Computed values

chalcopyrite CdGeP2 | r²SCAN | electronic permittivity by r2SCAN 10.81; vs lab value: electronic permittivity 9.85 (chalcopyrite)
Ti5AgSn3 (P63/mcm), (10-10) surface | r2SCAN+rVV10 | surface energy 1.54 J/m²
Mg2Al2Se5 (P-3m1) | r2SCAN+rVV10 | volume 23.1 Å³ per atom
CaZnF4 (I41/a, no. 88) | r²SCAN | magnetic moment 0.00 μB per atom
LiCl (P63mc, no. 186) | TDDFT on the F centre (PBE0, in an embedded cluster) | mean energy of the F centre's absorption band by TDDFT 3.24 eV | photon energy of the lowest part of the F centre's band by TDDFT 3.22 eV | splitting of the F centre's band by TDDFT 0.06 eV
gamma-In2Se3 | r2SCAN+rVV10 | density 5.36 g/cm³ | energy above competing phases -20 meV/atom | cohesive energy 3.35 eV/atom; vs lab value: In2Se3 (P63/mmc): density 5.67 g/cm³; In2Se3 (phase not stated): cohesive energy 3.05 eV per atom (heats of formation)
Sc11Ga20ReO48 (F222, no. 22) | r²SCAN | magnetic moment 0.00 μB per atom
Ba4Ti3O10 (Fmm2, no. 42) | r2SCAN+rVV10 | formation energy -3.43 eV per atom